Computed values

Q: What does r²SCAN+rVV10 give for CaGd₂Te₄ (C2/m) (temperature: 300) (remark: without scattering by spins)?
A: The r2SCAN Boltzmann-transport lattice thermal conductivity κl along the best-conducting direction at 300 K is 4.02 W/m·K, the isotopically pure average lattice thermal conductivity at 300 K (r2SCAN, BTE) is 2.91 W/m·K, the aa component of the lattice thermal conductivity tensor at 300 K (BTE with r2SCAN force constants) is 1.97 W/m·K, the BTE-calculated b-direction phonon thermal conductivity κph at 300 K in r2SCAN is 4.02 W/m·K and the lattice contribution to the c-axis thermal conductivity at 300 K from Boltzmann transport theory at the r2SCAN level is 2.53 W/m·K.